Computed values

tetragonal VIr2 (I41/amd, No. 141) by DFT (PBEsol) -> volume per atom 13.6 Å^3/atom
trigonal BaYP2O8 (P-3m1, No. 164) by r2SCAN meta-GGA -> average DOS within approximately ±0.4 eV of the Fermi level 0.766 states/eV per atom
monoclinic Pb7S3Se4 (C2/m, No. 12), phosphorus replacing sulfur (site 1 of 2), substituted fraction x = 1/9 by PET-OMat-S (machine-learned potential) -> substitution energy E_sub 1.48 eV
tetragonal Pt12GaSn3 (P4/mmm, No. 123), neutral missing platinum atom (site 5 of 5), 32 atoms per supercell by DFT (PBEsol) -> average DOS within approximately ±0.4 eV of the Fermi level 0.384 states/eV per atom
tetragonal Rh3Cu(100) surface (I4/mmm, No. 139), t_film = 3.7 Å by HSE06 hybrid DFT (remark: doubtful: it includes the strain energy of another functional's geometry) -> surface energy γ 2.19 J/m2
tetragonal Ti2Nb3N5(110) surface (I4/mmm, No. 139), t_film = 6.5 Å by r2SCAN meta-GGA -> average DOS within approximately ±0.2 eV of the Fermi level 0.578 states/eV per atom
InGa2Al3Sb6 (Cm), Si substituting for Ga (site 2 of 2), 1 in 6 by PBEsol+D3(BJ) (remark: doubtful: it includes the strain energy of another functional's geometry) -> substitution energy E_sub 1.06 eV
Ni7Cu5 (Pmm2) by MACE-MPA-0 (machine-learned potential) -> bulk modulus B_0 168 GPa
tetragonal Pt4Pd3Sb(100) surface (I4/mmm, No. 139), t_film = 6.0 Å by HSE06 hybrid DFT -> electron work function 5.13 eV
fcc RuH(110) surface, t_film = 9.8 Å by DFT (PBEsol) -> average DOS within approximately ±0.2 eV of the Fermi level 0.749 states/eV per atom
Ga4AlP5 (R3m), (11-20) surface, 7.7 Å film by HSEsol -> calculated bandgap energy 1.90 eV
orthorhombic Li2SiO3 (Cmc21, No. 36) by HSE06@PBE -> calculated minimum direct band gap 7.521 eV
cubic HfRhNi4 (F-43m, No. 216) by r2SCAN meta-GGA -> average DOS within approximately ±0.4 eV of the Fermi level 1.254 states/eV per atom
monoclinic AuSbTe (C2/c, No. 15) by HSE06 hybrid DFT -> formation enthalpy -0.14 eV atom⁻¹
monoclinic Y2IrSi (C2, No. 5), silver replacing iridium, substituted fraction x = 1/7 by DFT (PBEsol) -> average DOS within approximately ±0.4 eV of the Fermi level 0.748 states/eV per atom
monoclinic AsNbO4 (Pc, No. 7), neutral arsenic antisite on the niobium site, 24 atoms per supercell by HSE06 hybrid DFT -> calculated largest energy gap near the Fermi level 3.049 eV, calculated electronic gap between occupied and empty levels 3.049 eV